At the r²SCAN+rVV10 level, SiH4 adsorbed on InP(100)-(2×2), ending in P dimers with one H each (coverage 0.72 per nm², intact) shows a shortest non-bonded adsorbate H to surface In distance of 3.17 Å and a largest-magnitude change in Si-H bond length on adsorption (signed) of 0.007 Å. According to r²SCAN+rVV10, Ru(EtCp)2 adsorbed on bare bixbyite In2O3(111) (coverage 0.56 per nm², intact) has a shortest non-bonded adsorbate H to surface In distance of 2.43 Å, a maximum change in C–C bond length upon adsorption of 0.013 Å and a largest-magnitude change in Ru-C bond length on adsorption (signed) of -0.012 Å.